Calculated properties

wurtzite GaN [P63mc], interstitial H next to interstitial N, net spin 1 μB at charge +1 and 0 μB at charge 0 | r²SCAN (remark: from an extrapolated curve; such barriers missed their lab check, and real ones can be far lower) | classical barrier to hole trapping by the defect in charge state 0, from configuration-coordinate curves: 0.03 eV
NaCl-type GaN with 12.5% Ca and 12.5% Sn substitution on the cation sublattice, stress-free, Ga36Ca6Sn6N48 SQS supercell, one configuration | GGA-PBEsol (remark: the same calculation in r2SCAN+rVV10 missed its lab check) | energy difference from the wurtzite phase, E − E_wurtzite: 529.1 meV per formula unit
Si(100)-(2×1), with one H on each dimer atom, reaction Si-H* + WCl5 → Si-WCl4* + HCl (ligand exchange on a hydrogen-ended surface), 1.18 nm² cell | r2SCAN+rVV10 | zero-point energy correction to the activation barrier from the adsorbed state: -0.08 eV | ΔZPE‡ relative to the separated reactants: -0.06 eV | zero-point energy correction to the adsorption energy before reaction: 0.02 eV | change in zero-point energy from isolated reactants to isolated products: -0.04 eV
Ge(111) with a monolayer of H (one on each outermost Ge atom), etch step (*Ge)SiH2Cl + H2O(g) → *GeH + SiH2Cl(OH)(g) (H2O breaking the last Si-Ge back bond), supercell cross-section 1.25 nm² | HSE06-D3(BJ)//r2SCAN+rVV10 (remark: not checked against measurements) | reactant adsorption energy (negative if bound): -0.18 eV | ΔE_rxn with reactants and products at infinite separation: -0.28 eV | E(adsorbed products) − E(separated reactants): -0.61 eV | desorption energy E_des of the volatile product: 0.33 eV